[HSE06] Au₆In₂Bi₃Sb (space group Pm) (remark: doubtful: it includes the strain energy of another functional's geometry): mixing energy relative to Au₃InBi₂ and Au₃InSb₂ in the Cmcm structure = -0.840 meV/atom
[HSE06] Au₃InBiSb (space group Amm2) (remark: doubtful: it includes the strain energy of another functional's geometry): mixing energy relative to Au₃InBi₂ and Au₃InSb₂ in the Cmcm structure = 1.827 meV/atom